Calculated properties

AlInAu (F4̄3m, #216) was studied in SevenNet-0 (machine-learned potential), where its bulk modulus B equals 76 GPa. Within PET-OMAD-S+D3(BJ) (machine-learned potential), antifluorite Li₂Te is found to have a bulk modulus B of 34 GPa.